DFT results

| compound | symmetry | functional | ρ_calc [g/cc] | decomposition energy (negative if stable) [meV atom⁻¹] | cohesive energy (E_coh) [eV per atom] |
|---|---|---|---|---|---|
| BeSiB₂N₄ | Pc | r²SCAN | 3.39 | 131 | 6.26 |